| formula | space group | system | theory | remark | result |
|---|---|---|---|---|---|
| alpha-PbO2-type SnO2 | Pbcn | +1.8% shear deformation between [010] and [100] | GGA-PBEsol | - | lowest ω_opt(Γ) (< 0 if imaginary) 135.4 1/cm |
| Ba-Cu compound BaCu | R-3m | - | MS1 | - | average DOS within approximately ±0.2 eV of the Fermi level 0.655 states/eV per atom |
| W4S5Se3 | Pm | - | rVV10 | without LO-TO splitting | highest-frequency Γ mode without LO–TO splitting 417 1/cm |
| Sb4Se2S | R-3m | external pressure of 1.5 GPa | vdW-DF3-opt2 | - | atomic volume 26.6 Å³ per atom |
| Mo2WS5Te | P3m1 | biaxial ε∥ = -0.5%, (0001) plane | r²SCAN+D3(BJ) | - | elastic strain energy 0.766 meV/atom; average in-plane stress (tensile positive) -1.339 GPa |
| potassium magnesium titanium telluride K2MgTiTe4 | I-42m | - | PET-OMAD-S (machine-learned potential) | - | bulk modulus B0 20 GPa |
| strontium nickel arsenide SrNi2As2 | I4/mmm | biaxial ε∥ = +3%, (100) plane | HSE | - | average DOS within approximately ±0.2 eV of the Fermi level 0.391 states/eV per atom; elastic strain energy 14.98 meV/atom; average in-plane stress (tensile positive) 4.260 GPa |
| Ca2O2Cl3 | C2/m | under uniaxial strain of -2% in the [100] direction | AM05 | - | average DOS within approximately ±0.2 eV of the Fermi level 0.657 states/eV per atom |
| Co-Cu-In compound CoCuIn3 | P3m1 | - | v2-sregTM | - | computed band gap Eg 0.00 eV |
| SbRh3 | Pm-3m | biaxial ε∥ = -1.2%, (001) plane | SCAN | - | average DOS within approximately ±0.2 eV of the Fermi level 0.434 states/eV per atom; average Fermi velocity 3.829 10⁵ m/s; elastic strain energy 7.302 meV/atom; average in-plane stress (tensile positive) -4.625 GPa |
| HfCdAg2Se2Te2 | Fmm2 | - | r²SCAN | without LO-TO splitting | highest-frequency Γ mode without LO–TO splitting 224 1/cm |
| Mg-Zr compound MgZr3 | I4/mmm | biaxial ε∥ = +0.75%, (001) plane | PET-MAD-S 1.6 (machine-learned potential) | - | lowest ω_opt(Γ) (< 0 if imaginary) 88.04 1/cm |
| Ni-Al compound Ni7Al | I4/mmm | biaxial ε∥ = +0.75%, (100) plane | EAM (force field) | - | atomic volume 11.0 Å³ per atom |
| Ba2TaMnO6 | Fm-3m | - | GGA-PBEsol | not the ground state | average DOS within approximately ±0.2 eV of the Fermi level 0.183 states/eV per atom; spin polarisation near the Fermi level 95.87 %; maximum local spin moment 3.412 μB |
| Cs5AuCl4 | I4/mmm | on the lattice of Cs5AuBr4 | GGA-PBEsol | - | lowest ω_opt(Γ) (< 0 if imaginary) 16.69 1/cm; average ε∞ 2.624; polarization-averaged long-wavelength refractive index 1.620; refractive index difference ne − no -0.031 |
| Ge7Sn9 | P3m1 | - | GGA-PBEsol | - | heat of formation 0.05 eV/atom |